Simulation summary

Q: What does PBEsol (partly with r2SCAN force constants) + T-matrix and Boltzmann transport give for an interstitial Ru atom (Ru_i) in silicon (Si) (charge q = 0, 2S = 2, n_def = 1×10²⁰ cm⁻³) (remark: the same calculation in r2SCAN missed its lab check; leaves out scattering by the defect's spin or reorientation; from a small supercell, whose images affect the defect strongly)?
A: The average inverse relaxation time for phonon-defect scattering at 1 THz is 0.56 ns⁻¹, the average inverse relaxation time for phonon-defect scattering at 1.5 THz is 4.1 ns⁻¹, the average inverse relaxation time for phonon-defect scattering at 2 THz is 24 ns⁻¹, the average inverse relaxation time for phonon-defect scattering at 3 THz is 190 ns⁻¹, the average inverse relaxation time for phonon-defect scattering at 4 THz is 120 ns⁻¹ and the average inverse relaxation time for phonon-defect scattering at 6 THz is 96 ns⁻¹.